Computed values

Calculations on a Co_i center in 4H-SiC (4H polytype, charge 0, spin 1/2, about Cs symmetry, nucleus: C with 4 Si at 1.81 to 1.95 Å and 1 Co at 1.98 Å, 1.98 Å from the atom with the most spin) with HSE06 (remark: this charge is never the stable one) yield a principal ¹³C hyperfine value (smallest in size) of -2.03 MHz, a principal ¹³C hyperfine value (middle in size) of -7.41 MHz, a principal ¹³C hyperfine value (largest in size) of -9.49 MHz and a core-polarization part of the isotropic ¹³C hyperfine coupling of -0.15 MHz.
With r2SCAN + one-dimensional multiphonon theory with HSE06 coupling, we obtain for the Ag_Si-H_i associate in diamond cubic Si (net spin 2 μB at charge 0 and 1 μB at charge -1) (remark: the spin is unsure; from an extrapolated curve; such values missed their lab check badly, and real capture can be far faster) a direct multiphonon capture cross-section at 300 K (electron capture at charge 0) of 9.9e-17 cm².
With ωB97M-V//ωB97X-D3(BJ), we obtain for gaseous Ta(NtBu)(NEt2) (name: (tert-butylimido)(diethylamido)tantalum) a ground-state spin multiplicity of 1.
With transition-state theory on r2SCAN+rVV10, we obtain for the reaction O-H* + Ru(EtCp)2 → O-Ru(EtCp)* + EtCpH (Ru(EtCp)2 = bis(ethylcyclopentadienyl)ruthenium) at a full inhibitor layer of HCOOH (bound by HCOOH + OH* → CHO2* + H2O; 4.1 per nm²), less one molecule per cell, on a-SiO2 with an OH site density of 4.1 sites/nm² (1.45 nm² cell, gas at 10 Pa) (remark: not checked against measurements; from a constrained structure, not a true saddle; one patch of a glass that a learned potential made; the slab has a lower form; with estimated vibrations) a Arrhenius activation energy of the reaction from the adsorbed state (250 °C) of 2.86 eV, a log10 of the prefactor of the reaction from the adsorbed state in s⁻¹ (250 °C) of 11.1, a log10 of the rate constant of the reaction from the adsorbed state in s⁻¹ (250 °C) of -16.5, a log10 of the reverse rate constant in s⁻¹ (250 °C) of 6.3 and a log10 of the reaction probability per collision (250 °C) of -27.4.
Calculations on one Ir atom on free-standing pristine monolayer 1T-TiS2 (at the transition state for passing through) with r2SCAN+rVV10 yield a distance from the sheet's mid-plane of 0.31 Å, a Bader charge of Ir of -0.08 e, a Hirshfeld moment of Ir of 0.12 μB, a net spin moment of 0.97 μB, a shortest Ir-S distance of 2.33 Å and a shortest Ir-Ti distance of 2.35 Å.
Calculations on the elementary step SiH3Cl* + * → SiH2Cl* + H* on tetragonal WSi2(112) with Si termination with harmonic transition-state theory on rev-vdW-DF2 (remark: this method missed its lab check on barriers; the saddle is mainly another motion than the bond's breaking) yield a log10 of the forward rate constant in s⁻¹ (200 °C) of 9.0, a log10 of the forward rate constant in s⁻¹ (300 °C) of 9.4, a log10 of the forward rate constant in s⁻¹ (400 °C) of 9.6, a log10 of the backward rate constant in s⁻¹ (300 °C, per site at unit coverages) of -0.1 and a log10 of the reaction probability per collision from the gas (300 °C) of -2.9.
With HSE06 on r2SCAN geometries, we obtain for an H atom (of a hydroxyl; nearest O at 1.001 and 1.58 Å; its O has Ga at 1.97 Å (which has 5 O), Ga at 2.14 Å (5 O), Ga at 2.16 Å (4 O)) at interstitial H (charge -1; as a hydroxyl; nearest metals Ga at 2.6 Å, Ga at 2.6 Å, Ga at 2.8 Å, Ga at 2.8 Å and Ga at 2.9 Å) in Ga2O3 in the amorphous state (remark: such values missed their lab check, which had only other elements; a learned potential made the glass; metals trap two of the electrons, and in HSE06 such forms are almost never as stable as charge +1) a quadrupole coupling C_Q of ²H of 0.186 MHz and a field-gradient asymmetry η of 0.07.
With HSE06 on r2SCAN geometries (VASP), we obtain for substitutional As on the Ge site at the (111) extrinsic stacking fault in Ge in #227 (charge +1, relative to its site in the bulk) (remark: not checked against measurements) a site energy (1.2 Å from the fault's middle, in cubic stacking) of -0.010 eV and a site energy (2.0 Å from the fault's middle, in hexagonal stacking) of -0.029 eV.